First-principles data

* As2 Ca1 Rh2 Y1 [No. 164]: r2SCAN electrons per atom (filled shells, Y 4d) 1.9, band centre from the Fermi level (filled shells, Y 4d) -2.62 eV, electrons per atom (filled shells, Rh 4d) 8.5, band centre from the Fermi level (filled shells, Rh 4d) -2.44 eV, electrons per atom (filled shells, As 4s) 1.6, band centre from the Fermi level (filled shells, As 4s) -11.56 eV
* Cu4 Pt2 Sr3 [No. 12]: r2SCAN electrons per atom (filled shells, Pt 5d) 9.5, band centre from the Fermi level (filled shells, Pt 5d) -2.87 eV, electrons per atom (filled shells, Cu 3d) 9.8, band centre from the Fermi level (filled shells, Cu 3d) -2.75 eV
* C24H32FeN8O4 [P-1]: r2SCAN+rVV10 electrons per atom (filled shells, C 2p) 2.7, band centre from the valence band top (filled shells, C 2p) -6.73 eV, electrons per atom (filled shells, O 2p) 4.7, band centre from the valence band top (filled shells, O 2p) -5.12 eV
* Ag2 Br8 K1 Ru1 [No. 2]: r2SCAN+rVV10 electrons per atom (filled shells, Br 4p) 5.3, band centre from the Fermi level (filled shells, Br 4p) -2.45 eV
* Cr1 Ga12 La4 [No. 229]: r2SCAN electrons per atom (filled shells, Ga 4s) 1.1, band centre from the Fermi level (filled shells, Ga 4s) -5.88 eV, electrons per atom (filled shells, Ga 4p) 2.0, band centre from the Fermi level (filled shells, Ga 4p) -2.89 eV
* Cs3TlCe2Te6 [C2/m]: r2SCAN+rVV10 electrons per atom (filled shells, Cs 5p) 6.0, band centre from the valence band top (filled shells, Cs 5p) -8.60 eV, electrons per atom (filled shells, Tl 6s) 1.9, band centre from the valence band top (filled shells, Tl 6s) -4.06 eV, electrons per atom (filled shells, Tl 6p) 1.2, electrons per atom (filled shells, Ce 5d) 2.1
* C8H24N6NiO4 [P-1]: r2SCAN+rVV10 electrons per atom (filled shells, C 2p) 2.9, band centre from the valence band top (filled shells, C 2p) -6.30 eV, electrons per atom (filled shells, O 2p) 4.4, band centre from the valence band top (filled shells, O 2p) -4.65 eV
* Hf2CP [R-3m]: r2SCAN electrons per atom (filled shells, Hf 5d) 2.9, electrons per atom (filled shells, C 2p) 3.4, band centre from the Fermi level (filled shells, C 2p) -3.66 eV, electrons per atom (filled shells, P 3p) 3.8, band centre from the Fermi level (filled shells, P 3p) -3.87 eV
* LaCe3Ac4N8 [R-3m]: r2SCAN electrons per atom (filled shells, N 2p) 3.9, band centre from the Fermi level (filled shells, N 2p) -2.32 eV
* Sc6Co2Cu [Immm]: r2SCAN electrons per atom (filled shells, Sc 3d) 1.9, band centre from the Fermi level (filled shells, Sc 3d) -1.41 eV, electrons per atom (filled shells, Co 3d) 8.0, band centre from the Fermi level (filled shells, Co 3d) -1.81 eV, electrons per atom (filled shells, Cu 3d) 9.7, band centre from the Fermi level (filled shells, Cu 3d) -3.18 eV
* Ca1 Mg1 O4 Sn1 [No. 74]: r2SCAN electrons per atom (filled shells, Sn 5s) 0.7, band centre from the valence band top (filled shells, Sn 5s) -5.69 eV, electrons per atom (filled shells, Sn 5p) 0.9, band centre from the valence band top (filled shells, Sn 5p) -3.27 eV, electrons per atom (filled shells, O 2p) 5.2, band centre from the valence band top (filled shells, O 2p) -1.61 eV
* Al1 Mg4 Sn3 Sr2 [No. 115]: r2SCAN electrons per atom (filled shells, Al 3p) 2.8, band centre from the Fermi level (filled shells, Al 3p) -2.05 eV, electrons per atom (filled shells, Sn 5s) 1.7, band centre from the Fermi level (filled shells, Sn 5s) -7.37 eV, electrons per atom (filled shells, Sn 5p) 4.2, band centre from the Fermi level (filled shells, Sn 5p) -2.05 eV
* Al2 Ga4 Mg3 [No. 12]: r2SCAN electrons per atom (filled shells, Ga 4s) 1.2, band centre from the Fermi level (filled shells, Ga 4s) -6.72 eV, electrons per atom (filled shells, Ga 4p) 2.8, band centre from the Fermi level (filled shells, Ga 4p) -3.09 eV, electrons per atom (filled shells, Al 3p) 2.2, band centre from the Fermi level (filled shells, Al 3p) -4.15 eV
* Cd1 Pr1 Tl1 [No. 194]: r2SCAN electrons per atom (filled shells, Pr 5d) 2.3, band centre from the Fermi level (filled shells, Pr 5d) -1.78 eV, electrons per atom (filled shells, Cd 4d) 9.9, band centre from the Fermi level (filled shells, Cd 4d) -9.17 eV, electrons per atom (filled shells, Tl 6s) 1.5, band centre from the Fermi level (filled shells, Tl 6s) -6.92 eV
* Mo14 W1 Zr1 [No. 65]: r2SCAN electrons per atom (filled shells, Zr 4d) 3.1, band centre from the Fermi level (filled shells, Zr 4d) -2.42 eV, electrons per atom (filled shells, W 5d) 4.8, band centre from the Fermi level (filled shells, W 5d) -2.78 eV, electrons per atom (filled shells, Mo 4d) 5.2, band centre from the Fermi level (filled shells, Mo 4d) -2.79 eV
* Ag1 Bi2 F1 O3 [No. 11]: r2SCAN+rVV10 electrons per atom (filled shells, Ag 4d) 9.8, band centre from the valence band top (filled shells, Ag 4d) -2.62 eV, electrons per atom (filled shells, Bi 6s) 1.7, band centre from the valence band top (filled shells, Bi 6s) -8.73 eV, electrons per atom (filled shells, Bi 6p) 1.3, band centre from the valence band top (filled shells, Bi 6p) -4.22 eV